Formula  Space group  Theory  Result  experimental value
Li5Ti2(N3)N4  R-3m  r2SCAN+D4  density 2.88 g/cm³; energy relative to competing phases 174 meV/atom; D(E_F) 0.19 per eV per atom  -
trigonal KGaF3  P-31m  r²SCAN  density 2.54 g/cm³; energy relative to competing phases 74 meV/atom; cohesive energy per atom 4.04 eV atom⁻¹  -
tetragonal ZrGaAl2  I4/mmm  r²SCAN  density 5.19 g/cm³; energy relative to competing phases 3 meV/atom; cohesive energy per atom 4.47 eV atom⁻¹; D(E_F) 0.23 per eV per atom  -
PbBr2  R-3m  r2SCAN+rVV10  density 5.78 g/cm³; energy relative to competing phases 39 meV/atom; cohesive energy per atom 3.04 eV atom⁻¹  PbBr2 (Pnma): density = 6.66 g/cm³, cohesive energy = 2.4 eV per atom
AgHg2NbF6  P-31m  vdW-DF3-opt2  density 7.34 g/cm³; energy relative to competing phases 9 meV/atom; D(E_F) 0.08 per eV per atom  -
double perovskite barium holmium niobate  -  r²SCAN  density 6.94 g/cm³; energy relative to competing phases -72 meV/atom  -
tetragonal TlFeO2  I-42d  r2SCAN+rVV10  density 7.54 g/cm³; cohesive energy per atom 4.58 eV atom⁻¹  -
FeB-type lanthanum monosilicide  -  r²SCAN  density 5.35 g/cm³; energy relative to competing phases 13 meV/atom; D(E_F) 0.81 per eV per atom  density = 5.386 g/cm³ (orthorhombic, X-ray density)
cubic BaIn2O4  Fd-3m  r2SCAN+rVV10  density 6.43 g/cm³; energy relative to competing phases 85 meV/atom; cohesive energy per atom 4.86 eV atom⁻¹  -
tetragonal Ca2RhH6  P4mm  r²SCAN  density 3.33 g/cm³; energy relative to competing phases 63 meV/atom; cohesive energy per atom 3.21 eV atom⁻¹  -
orthorhombic ordered In0.5Ga0.5Br2  Pnna  r2SCAN+rVV10  density 4.27 g/cm³; cohesive energy per atom 2.84 eV atom⁻¹  -
monoclinic TaO2(ClO2)  Pc  r2SCAN+rVV10  density 5.41 g/cm³; energy relative to competing phases 241 meV/atom; cohesive energy per atom 5.14 eV atom⁻¹  -